DFT results

tetragonal PdAuIn2 in P4/mmm, #123, at p = 5 GPa | SevenNet-l3i5 (machine-learned potential) (remark: doubtful: it relaxed to a cell whose proportions differ from the given one's by over 8%) | mean atomic volume: 18.6 Å³/atom
rhombohedral ordered Sn0.2Ge0.8 in R3m, #160, -0.8% [0001] uniaxial strain | PET-OMat-S (machine-learned potential) | mean atomic volume: 26.3 Å³/atom